Simulation summary

We ran HISS+SOC on RhPt₂NiAl₄ (space group Cmmm, No. 65) and found that its near-Fermi-level density of states (DOS, window half-width ≈ 0.2 eV) is 0.284 states/eV per atom.

We ran DFT (PBEsol) on AuZn (space group I4₁/amd, No. 141) and found that its near-Fermi-level density of states (DOS, window half-width ≈ 0.2 eV) is 0.175 states/eV per atom and its avg. Fermi velocity vF is 12.44 10⁵ m/s.

When MgZr₂Rh (space group P4mm, No. 99) (external pressure of 1.5 GPa) is calculated with r2SCAN meta-GGA, the near-Fermi-level density of states (DOS, window half-width ≈ 0.2 eV) is 0.456 states/eV per atom and the avg. Fermi velocity vF is 4.258 10⁵ m/s.

We ran r2SCAN+D3(BJ) on YAlC (space group Cmcm) and found that its near-Fermi-level density of states (DOS, window half-width ≈ 0.2 eV) is 0.121 states/eV per atom.